Q: What does vdW-DF-cx give for tetragonal Ga3HgIr4 (P4/mmm, No. 123)?
A: The average DOS within approximately ±0.2 eV of the Fermi level is 0.414 states/eV per atom.

Task: estimate the AM05 result for A15 AlNb3 (under an applied pressure of 1.5 GPa).
Answer: average DOS within approximately ±0.2 eV of the Fermi level 1.504 states/eV per atom

Task: estimate the r2SCAN meta-GGA result for Ni2AuSn4 (R-3m) (at 2.5 GPa).
Answer: average DOS within approximately ±0.2 eV of the Fermi level 0.332 states/eV per atom

Q: What does optPBE-vdW give for ScNbBi (I4/mmm)?
A: The average DOS within approximately ±0.2 eV of the Fermi level is 0.763 states/eV per atom.

Q: What does DFT-LDA give for Cu3Au-type Pt3Ti (uniaxial [001] strain of +1%) (remark: doubtful)?
A: The average DOS within approximately ±0.2 eV of the Fermi level is 0.485 states/eV per atom.

Q: What does HSEsol+SOC give for trigonal Ag2Al6CoRu (P3m1, No. 156) ((10-10) biaxial strain, ε = -1.2%)?
A: The average DOS within approximately ±0.2 eV of the Fermi level is 0.270 states/eV per atom, the strain energy per atom is 3.742 meV/atom and the average in-plane normal stress (+ tensile, − compressive) is -3.227 GPa.

Task: estimate the vdW-DF3-opt1 result for tetragonal AgAl4Co3 (P4/mmm, No. 123).
Answer: average DOS within approximately ±0.2 eV of the Fermi level 0.482 states/eV per atom

Task: estimate the r2SCAN meta-GGA result for rhombohedral CGe3Si6 (R3m, No. 160) (+2% (0001) biaxial strain, out-of-plane dimension fixed).
Answer: average DOS within approximately ±0.2 eV of the Fermi level 0.044 states/eV per atom, strain energy per atom 10.44 meV/atom and average in-plane normal stress (+ tensile, − compressive) 4.289 GPa